First-principles data

At the r2SCAN meta-GGA level, monoclinic La3RuPt in P2_1/c shows an electrons per atom (filled shells, Pt 5d) of 8.9 and a band centre from the Fermi level (filled shells, Pt 5d) of -3.46 eV.
At the r2SCAN+rVV10 level, monoclinic Cs3AuHCl in P2_1/m shows an electrons per atom (filled shells, Cl 3p) of 5.8 and a band centre from the valence band top (filled shells, Cl 3p) of -2.72 eV.
According to r2SCAN+rVV10, NiVTe2 in Cmce has an electrons per atom (filled shells, Te 5p) of 4.3 and a band centre from the Fermi level (filled shells, Te 5p) of -3.56 eV.
According to r2SCAN meta-GGA, rhombohedral CaMgS2 in R-3m has an electrons per atom (filled shells, S 3p) of 5.4 and a band centre from the valence band top (filled shells, S 3p) of -1.77 eV.